First-principles data

[r2SCAN+rVV10] the 180° domain wall on (10-10) in wurtzite BN, the zigzag inversion boundary IDB*, at -2% biaxial strain across the polar axis: mean B bond length in the bulk-like region of a domain = 1.544 Å, mean bond distance around B atoms at the domain wall = 1.539 Å, average bond distance around B in the transition state of domain-wall migration = 1.524 Å